crystal & space group & method & plasma frequency [eV] & rms Fermi velocity [×10⁵ m/s] & resistivity times mean free path [×10⁻¹⁶ Ω m²] & lowest plasma frequency [eV] & highest plasma frequency [eV] & resistivity times mean free path along best axis [×10⁻¹⁶ Ω m²] \\
\hline
In$_{5}$RhLa & P4/mmm & DFT-r2SCAN & 4.71 & 7.90 & 18.7 & 3.99 & 5.04 & 16.5 \\
Ge$_{2}$IrTe$_{2}$Se$_{2}$ & C2/m & r2SCAN+rVV10 & 2.60 & 4.38 & 32.8 & 2.22 & 3.09 & 22.9 \\
Rh$_{6}$ScSiAs$_{3}$ & P-6m2 & DFT-r2SCAN & 2.94 & 3.11 & 18.7 & 2.75 & 3.03 & 17.8 \\
Mg5Ni6Sn & Cmmm & DFT-r2SCAN & 5.02 & 4.81 & 11.6 & 4.90 & 5.11 & 11.0 \\
BiSn$_{2}$Au & Cmcm & r2SCAN+rVV10 & 5.63 & 9.89 & 16.6 & 2.69 & 7.62 & 10.3 \\
Cu$_{2}$Sc & I4/mmm & DFT-r2SCAN & 4.71 & 5.87 & 14.0 & 4.18 & 4.95 & 13.2 \\
SnInCo & Fddd & DFT-r2SCAN & 3.24 & 3.81 & 19.2 & 3.10 & 3.36 & 17.9 \\
MnAu4Zn5 & P4/mmm & DFT-r2SCAN & 5.90 & 9.58 & 14.1 & 3.73 & 6.72 & 11.1 \\
beta-zirconium monosilicide & Cmcm & DFT-r2SCAN & 3.64 & 6.12 & 23.8 & 3.36 & 3.95 & 21.4 \\
SnGa$_{5}$Mg$_{4}$ & P4/mmm & DFT-r2SCAN & 8.00 & 11.6 & 9.46 & 6.81 & 8.53 & 8.61 \\
PdV4S8 & P63/mmc & DFT-r2SCAN & 1.68 & 1.98 & 36.7 & 1.27 & 2.28 & 22.5 \\
Ti$_{5}$GeSb$_{3}$ & P6$_{3}$/mcm & DFT-r2SCAN & 2.33 & 2.48 & 24.8 & 2.13 & 2.70 & 18.9 \\
Ag$_{2}$BaP$_{2}$ & I4/mmm & DFT-r2SCAN & 2.04 & 4.97 & 61.7 & 1.87 & 2.12 & 57.4 \\
Pt$_{3}$MgLa$_{2}$P$_{4}$ & P-4m2 & DFT-r2SCAN & 2.47 & 3.67 & 32.6 & 1.91 & 2.71 & 28.7 \\
Ca4PdGe & C2/c & DFT-r2SCAN & 2.29 & 3.50 & 35.4 & 1.82 & 2.87 & 24.5 \\
Au$_{2}$SrBa$_{4}$ & Ima2 & DFT-r2SCAN & 1.29 & 1.91 & 62.0 & 1.26 & 1.31 & 60.1 \\